Computed values

Be3CdTe4 (P-43m, #215) by WC => calculated energy band gap 1.84 eV
IrZnCuGa (F-43m, #216) by GGA-PBEsol => average DOS within approximately ±0.2 eV of the Fermi level 0.388 states/eV per atom, average electron speed at the Fermi level 8.066 10⁵ m/s, unscreened plasma energy averaged over polarisation directions 7.261 eV, ⟨ρλ⟩ (orientational average) 7.911 10⁻¹⁶ Ω m²